Calculated properties

solid Nb(acac)(OMe)3Cl, molecular crystal, orthorhombic, Pbca, Z = 8
functional: PBE0-D4//rev-vdW-DF2
remark: the same calculation in rev-vdW-DF2 missed its lab check on differences between like compounds
static sublimation energy (no vibrations): 110.7 kJ/mol
sublimation enthalpy at 298 K (estimated as the static energy minus 2RT): 105.8 kJ/mol
D4 dispersion part of the static sublimation energy: 101.8 kJ/mol

sublimation Ga2(C7H13N2)2(Me)4(s) → Ga2(C7H13N2)2(Me)4(g) (C7H13N2 has SMILES CC(C)[N-]C1=NCCC1), molecular solid in P21/c, primitive cell of 2 formula units, assumed to pack like the corresponding aluminum compound
functional: r2SCAN-D4//rev-vdW-DF2
remark: the same calculation in rev-vdW-DF2 missed its lab check on differences between like compounds
static sublimation energy (no vibrations): 130.9 kJ/mol
sublimation enthalpy at 298 K: 125.2 kJ/mol
D4 dispersion part of the static sublimation energy: 87.9 kJ/mol

solid W(C5Me5)(C4H6)(NO) (C4H6 has SMILES C=CC=C), molecular solid in P21/c, primitive cell of 4 formula units, assumed to pack like the corresponding molybdenum compound
functional: r2SCAN+rVV10//rev-vdW-DF2
remark: the same calculation in rev-vdW-DF2 missed its lab check on differences between like compounds
static sublimation energy (no vibrations): 125.9 kJ/mol
sublimation enthalpy at 298 K (estimated as the static energy minus 2RT): 121.0 kJ/mol

the sublimation VOF3(s) → VOF3(g), layered structure, space group P21/c, 4 formula units per primitive cell
functional: r2SCAN-D4//rev-vdW-DF2
remark: the same calculation in rev-vdW-DF2 missed its lab check on differences between like compounds; the volume may be wrong, to judge by measurements
static sublimation energy (no vibrations): 63.4 kJ/mol
sublimation enthalpy at 298 K: 58.9 kJ/mol
D4 dispersion part of the static sublimation energy: 17.4 kJ/mol

solid Fe(tmeda)(hfac)2, molecular crystal in the C2/c structure, primitive cell of 2 formula units
functional: PBE0-D4//rev-vdW-DF2
remark: the same calculation in rev-vdW-DF2 missed its lab check on differences between like compounds
static sublimation energy (no vibrations): 103.2 kJ/mol
sublimation enthalpy at 298 K (estimated as the static energy minus 2RT): 98.3 kJ/mol
D4 dispersion part of the static sublimation energy: 109.5 kJ/mol

solid W(C13H28N3)(NtBu)2Cl (C13H28N3 has SMILES CC(C)N=C([N-]C(C)C)N(C(C)C)C(C)C), molecular crystal, space group P-1, 2 formula units per primitive cell
functional: r2SCAN+rVV10//rev-vdW-DF2
remark: the same calculation in rev-vdW-DF2 missed its lab check on differences between like compounds
static sublimation energy (no vibrations): 142.9 kJ/mol
sublimation enthalpy at 298 K (estimated as the static energy minus 2RT): 137.9 kJ/mol

solid Hf(C14H20NSi2)(NMe2) (C14H20NSi2 has SMILES C[Si](C)([N-][Si](C)(C)[c-]1cccc1)[c-]1cccc1), molecular solid in P21/c, primitive cell of 4 formula units, assumed to pack like the corresponding zirconium compound
functional: PBE0-D4//rev-vdW-DF2
remark: the same calculation in rev-vdW-DF2 missed its lab check on differences between like compounds
static sublimation energy (no vibrations): 102.7 kJ/mol
sublimation enthalpy at 298 K (estimated as the static energy minus 2RT): 97.7 kJ/mol
D4 dispersion part of the static sublimation energy: 114.6 kJ/mol

sublimation In2(C7H13N2)2(Me)4(s) → In2(C7H13N2)2(Me)4(g) (C7H13N2 has SMILES CC(C)[N-]C1=NCCC1), molecular solid in P21/c, primitive cell of 2 formula units, assumed to pack like the corresponding aluminum compound
functional: rev-vdW-DF2
remark: this method missed its lab check on differences between like compounds; the real compound may be bridged, and far less volatile; this functional's sublimation energies depend on the pseudopotentials
static sublimation energy (no vibrations): 139.1 kJ/mol
sublimation enthalpy at 298 K (estimated as the static energy minus 2RT): 134.2 kJ/mol
energy to separate the crystal into unrelaxed molecules: 143.9 kJ/mol
energy change of a free molecule on relaxing from its shape in the crystal: -4.7 kJ/mol

sublimation Ga2(C8H18As)2(Et)4(s) → Ga2(C8H18As)2(Et)4(g) (C8H18As has SMILES CC(C)(C)[As-]C(C)(C)C), molecular solid in P2/c, primitive cell of 2 formula units, assumed to pack like the corresponding indium compound
functional: rev-vdW-DF2
remark: this method missed its lab check on differences between like compounds; this functional's sublimation energies depend on the pseudopotentials
static sublimation energy (no vibrations): 152.3 kJ/mol
sublimation enthalpy at 298 K: 149.4 kJ/mol
energy to separate the crystal into unrelaxed molecules: 162.6 kJ/mol
energy change of a free molecule on relaxing from its shape in the crystal: -10.3 kJ/mol

solid Ga(C9H15N2)(Me)2 (C9H15N2 has SMILES CC(C)(C)NCc1ccc[n-]1), molecular solid in P21/c, primitive cell of 4 formula units, assumed to pack like the corresponding aluminum compound
functional: r2SCAN-D4//rev-vdW-DF2
remark: the same calculation in rev-vdW-DF2 missed its lab check on differences between like compounds
static sublimation energy (no vibrations): 111.5 kJ/mol
sublimation enthalpy at 298 K (estimated as the static energy minus 2RT): 106.6 kJ/mol
D4 dispersion part of the static sublimation energy: 58.8 kJ/mol

solid Ga2(C10H22N2O2)(iPr)4 (C10H22N2O2 has SMILES CC(C)(C)N([O-])CCN([O-])C(C)(C)C), molecular crystal, space group P21/c, 4 formula units per primitive cell
functional: r2SCAN+rVV10//rev-vdW-DF2
remark: the same calculation in rev-vdW-DF2 missed its lab check on differences between like compounds
static sublimation energy (no vibrations): 148.6 kJ/mol
sublimation enthalpy at 298 K (estimated as the static energy minus 2RT): 143.7 kJ/mol

Os₃(CO)₁₂ sublimation, molecular crystal in the P21/c structure, primitive cell of 4 formula units
functional: PBE0-D4//rev-vdW-DF2
remark: the same calculation in rev-vdW-DF2 missed its lab check on differences between like compounds
static sublimation energy (no vibrations): 128.8 kJ/mol
sublimation enthalpy at 298 K: 123.1 kJ/mol
D4 dispersion part of the static sublimation energy: 148.2 kJ/mol

solid Sn(dmae)2, molecular crystal, space group Aea2, 2 formula units per primitive cell
functional: r2SCAN+rVV10//rev-vdW-DF2
remark: the same calculation in rev-vdW-DF2 missed its lab check on differences between like compounds
static sublimation energy (no vibrations): 102.2 kJ/mol
sublimation enthalpy at 298 K: 97.5 kJ/mol

sublimation Cu2(C12H30N5Si2)2(s) → Cu2(C12H30N5Si2)2(g) (C12H30N5Si2 has SMILES CN(C)C(=N[Si](C)(C)C)N=C([N-][Si](C)(C)C)N(C)C), molecular crystal in the C2/c structure, primitive cell of 2 formula units
functional: r2SCAN+rVV10//rev-vdW-DF2
remark: the same calculation in rev-vdW-DF2 missed its lab check on differences between like compounds
static sublimation energy (no vibrations): 186.2 kJ/mol
sublimation enthalpy at 298 K (estimated as the static energy minus 2RT): 181.2 kJ/mol

Re₂(CO)₁₀ sublimation, molecular crystal in the C2/c structure, primitive cell of 2 formula units
functional: r2SCAN+rVV10//rev-vdW-DF2
remark: the same calculation in rev-vdW-DF2 missed its lab check on differences between like compounds
static sublimation energy (no vibrations): 107.0 kJ/mol
sublimation enthalpy at 298 K: 102.3 kJ/mol

solid Co(SiF3)(CO)4, molecular crystal, space group Cmce, 4 formula units per primitive cell
functional: r2SCAN+rVV10//rev-vdW-DF2
remark: the same calculation in rev-vdW-DF2 missed its lab check on differences between like compounds
static sublimation energy (no vibrations): 73.9 kJ/mol
sublimation enthalpy at 298 K: 69.1 kJ/mol